Computed values

hydroxylated (101) face of α-cristobalite (SiO2) bearing 4.9 Q³ silanols per nm², etch step (*O)3SiCl + HF(g) → (*O)2SiClF + *OH (HF breaking the Si-O back bond), supercell cross-section 1.63 nm² by HSE06-D3(BJ)//r2SCAN+rVV10 with a ωB97M-V cluster correction (remark: not checked against measurements) → reactant adsorption energy (negative if bound) -0.60 eV, reaction energy ΔEr (product relative to isolated reactants) 0.67 eV